{"compound": "gas-phase elimination of an atomic fluorine anion from WF(OH)⁻ to leave W(OH)", "method": "ωB97M-V//ωB97X-D3(BJ)", "remark": "not checked against measurements; a ground state's spin is unsure", "D(0 K) [eV]": 3.76}
{"compound": "In-Zn-O in the amorphous phase (In:Zn at. ratio 1:1)", "system": "In atom (with a share of the trapped electrons; neighbours O at 2.09, 2.15, 2.38 and 2.54 Å; nearest metal Zn at 2.61 Å; 3.06 Å from the defect) at interstitial H (charge -1; as a hydroxyl; nearest metals In at 2.7 Å, In at 2.7 Å, In at 2.9 Å, In at 3.1 Å and Zn at 3.1 Å)", "method": "HSE06 on r²SCAN geometries", "remark": "such values missed their lab check, which had only other elements; a learned potential made the glass; it may ionize in a larger cell; metals trap two of the electrons, and in HSE06 such forms are almost never as stable as charge +1; includes a lasting rearrangement of the glass", "indium-115 quadrupolar coupling C_Q [MHz]": -412, "ηQ": 0.85}
{"compound": "N on O's site in amorphous Ga-Zn oxide (Ga:Zn = 1:5)", "system": "at an O site originally bonded to Ga at 1.80 Å, Zn at 1.89 Å, Zn at 1.98 Å", "method": "hybrid DFT (HSE06)", "remark": "a learned potential made the glass; not checked against measurements, and a related check on crystals missed; a single hole may be bound too weakly; one site in one model", "effective correlation energy U_eff [eV]": 1.23}
{"compound": "silanol-terminated SiO2 (α-cristobalite, (101) face) with 4.9 single ≡Si–OH sites per nm²", "system": "Mo atom (in C10H23MoN3; bonded to 3 N, and to O of the surface) of the adsorbed product of the step O-Mo(NtBu)2(NMe2)* + O → O-Mo(NtBu)2(NMeCH2)* + OH (earlier: Mo(NtBu)2(NMe2)2 binds at O-H and loses NMe2 as HNMe2), surface concentration Γ = 0.61 nm⁻²", "method": "r²SCAN ΔSCF on r²SCAN+rVV10 geometries", "remark": "its lab check passed, but had no case like this; its calibration, in a metal, may not carry over; the product may have lower forms; about the mean of a spin-split line; less sure for a transition metal in a compound", "EB(Mo 3d5/2) (adsorbate-free surface E_vac = 0, calibrated to one experimental line) [eV]": 235.58}
{"compound": "bare amorphous InGaZnO4", "system": "surface Zn atom (bonded to 3 O, and to Cl of the adsorbate; 1.5 Å below the adsorbate-free surface's top heavy atom) beside intact adsorbed Cl2, coverage 0.86 per nm²", "method": "r²SCAN+rVV10", "remark": "one small patch, and a learned potential made the glass; partly dissociated, with a bond stretched by over 18%; at best metastable, as a reacted form is lower", "shortest Zn–O bond length [Å]": 1.90, "d_max(Zn–O) [Å]": 2.03, "length of the Zn-Cl bond to the adsorbed species [Å]": 2.40}
{"compound": "Pd2Si", "space_group": "P-62m", "system": "N trapped at a vacancy of Si, the lowest of the inequivalent Si sites", "method": "PBEsol on rescaled r²SCAN geometries", "remark": "not checked against measurements; the whole cell distorts, so it may depend much on the cell's size", "log10 of the vacancy-to-host-atom ratio at which half of the nitrogen is trapped at 100 °C": -9.4, "log10 of the vacancy-to-host-atom ratio at which half of the nitrogen is trapped at 400 °C": -5.5, "log10 of the vacancy-to-host-atom ratio at which half of the nitrogen is trapped at 800 °C": -3.6}
{"compound": "SiH2CH2CHCH2* → SiHCH2CHCH2* + H* on Co/Si-terminated CoSi(100)", "method": "RPBE//rev-vdW-DF2", "remark": "the top lies below the separated reactants or products", "forward barrier Ea,fwd, referenced to the adsorbed reactant [eV]": 0.19}
{"compound": "reaction ZnCl2(g) + SiH4(g) → Zn(SiH3)Cl(g) + HCl(g)", "method": "transition-state theory with Eckart tunneling on PW6B95-D3(BJ)//ωB97X-D3(BJ)", "remark": "not checked against measurements", "log10 of the bimolecular rate constant in cm³/(molecule·s) at 100 °C (high-pressure limit)": -32.2, "log10 of the bimolecular rate constant in cm³/(molecule·s) at 200 °C (high-pressure limit)": -27.9, "log10 of the bimolecular rate constant in cm³/(molecule·s) at 300 °C (high-pressure limit)": -24.9, "log10 of the bimolecular rate constant in cm³/(molecule·s) at 400 °C (high-pressure limit)": -22.9}
{"compound": "ion-pair production in the gas phase (e + CBr2I2 → CBr2I⁺ + I⁻ + e)", "method": "r²SCAN-D4//ωB97X-D3(BJ)", "remark": "not checked against measurements", "thermochemical reaction threshold ΔE(0 K) [eV]": 6.05}
{"compound": "amorphous HfO2 with 6.7 OH/nm²", "system": "reaction Hf(NMe2)4 → HfC8H24N4(H)* (in which the surface's O-H bond parts, with what it took from the surface in brackets; Hf(NMe2)4 = tetrakis(dimethylamido)hafnium) at a full inhibitor layer of trimethoxy(phenyl)silane (bound by SiPh(OMe)3 + H* → SiC8H11O2* + CH4O; 2.5 per nm²), simulation cell cross-section 1.19 nm²", "method": "ωB97M-V//r²SCAN+rVV10", "remark": "not checked against measurements; a surface atom is drawn up, over an unknown barrier; an unconfirmed saddle; one patch of a glass that a learned potential made", "ΔETS (vs. separated reactants) [eV]": 0.76, "activation barrier relative to the adsorbed state [eV]": 1.75, "change in transition-state energy on inhibition, inhibited minus uninhibited, most favourable site on each surface [eV]": 3.41}
{"compound": "4H-SiC", "system": "substitutional Sn impurity at the Si site, substitution at the 2b Wyckoff site, 4-fold coordinated by carbon, mean distance 1.89 Å, chemical potentials set to those of the pure elements", "method": "rev-vdW-DF2 with HSE06 band edges", "remark": "not checked against measurements", "ΔHf (EF = E_VBM + Eg/2) [eV]": 3.03, "favored charge state for the Fermi level at the gap center [e]": 0.00}
{"compound": "ZrO2:(Lu,Ta) in the polar Pca2₁ phase, on 3.12% and 3.12% of cation sites respectively", "system": "zero stress, single Zr30LuTaO64 SQS, lowest-energy unconstrained switching path found, 32 f.u. reversed", "method": "r²SCAN+rVV10", "remark": "not checked against measurements", "switching barrier Eb [meV per formula unit]": 36.3}
{"compound": "clean (110) surface of RuAl", "system": "Sn atom (in C6H18N3Sn; bonded to 3 N, and to Ru of the surface) of reacted Sn(NMe2)4 (split into C6H18N3Sn (on Al and Ru) and C2H6N (on Al and Ru)), surface concentration Γ = 1.00 nm⁻²", "method": "PBEsol ΔSCF on r²SCAN+rVV10 geometries", "remark": "not checked against measurements; other products may be lower", "core-level Sn 3d5/2 binding-energy shift (relative to Sn bonded to 4 N in gaseous Sn(NMe2)4, after adding the adsorbate-free surface's work function) [eV]": -1.31}
{"compound": "free-standing brookite TiO2(100) slab with 6 cation layers", "system": "Miller indices referred to a 9.2 × 5.4 × 5.1 Å cell, under +2% biaxial strain, clean surfaces", "method": "PBEsol on r²SCAN+rVV10 geometries", "remark": "not checked against measurements; these methods wrongly put other TiO2 phases below rutile", "energy relative to the bulk rutile (P42/mnm) phase without strain [meV per cation]": 237.2, "energy of the equally strained crystal that it was cut from relative to the bulk rutile (P42/mnm) phase without strain [meV per cation]": -19.4}
{"compound": "c-In2O3", "system": "substitutional Ta impurity at the In site, ground-state structure at each charge state q", "method": "DD-r²SCAN", "remark": "not checked against measurements", "lowest principal elastic dipole moment at charge +2 and EF = Ev (positive sign: defect expands the lattice) [eV]": -2.3, "intermediate principal value of the elastic dipole tensor (positive = expansive) for charge state +2, Fermi level at the VBM [eV]": -2.1, "highest elastic dipole principal value for the defect with charge +2, Fermi level at the top of the valence band (expansion positive) [eV]": -1.6}
{"compound": "orthorhombic Sb2Se3", "system": "substitutional As impurity at the Sb site, 4c Wyckoff site, 5 Se neighbors at an average of 2.84 Å, chemical potentials referenced to the elemental phases (Δμi = 0)", "method": "r²SCAN+rVV10 with HSE06 band edges", "remark": "not checked against measurements", "ΔHf (EF = E_VBM + Eg/2) [eV]": 0.49, "favored charge state for the Fermi level at the gap center [e]": 0.00}